Formula	Space group	Case	Method	Remark	Result
ordered Ga0.125Sc0.875N	R-3m	-	DFT-r2SCAN	-	electron effective mass 0.32 m_e
CaRhO6Br	P312	under biaxial strain of -1.2% in the (0001) plane	CHGNet 0.3.0 (machine-learned potential)	-	energy relative to the unstrained cell 1.965 meV/atom; mean in-plane stress, positive in tension -1.945 GPa
carbon diselenide	P42/mnm	-	vdW-DF	doubtful	hole mass (harmonic mean over directions) 2.470 m_e
SrCu2O4	I41/a	-	SevenNet-0 (machine-learned potential)	-	lowest optical phonon at the zone centre (negative if imaginary) 108.7 cm⁻¹
AgScSiSe4	I-4	-	DFT-HSE06	-	calculated band gap 2.44 eV
ordered Ga0.5Al0.5Bi	Fdd2	-	DFT-PBEsol	-	calculated band gap 0.00 eV
Ta2MoSiC4	P3m1	-	MACE-MPA-0 (machine-learned potential)	-	bulk modulus 177 GPa
MgCrF5	C2/c	++−− spin pattern	WC	-	magnetic moment 0.00 μB/atom